Calculated properties

According to DFT (PBEsol), a neutral vacant N site (site 7 of 8) in ordered Si1.5Ge1.5N4 in Pm (relative to the pure elements, supercell of 28 atoms) (remark: doubtful: it includes the strain energy of another functional's geometry) has a formation energy of 2.83 eV.
At the DFT (PBEsol) level, a neutral vacant N site in N2ScTi in R-3m (28 atoms/cell) shows a density of states within about 0.4 eV of the Fermi energy of 0.302 states/eV per atom.
At the DFT (r2SCAN) level, a neutral vacant Si site (site 1 of 8) in ordered Hf0.125Ti0.875Si in Pm (32 atoms/cell) shows a mean radial displacement of the defect's first coordination shell (positive outward) of -0.024 Å and a largest displacement of a host atom of 0.118 Å.
According to DFT (PBE), a (001) thin film of palladium (ca. 10 Å thick, outermost palladium exchanged for gold) has a density of states within about 0.2 eV of the Fermi energy of 1.240 states/eV per atom.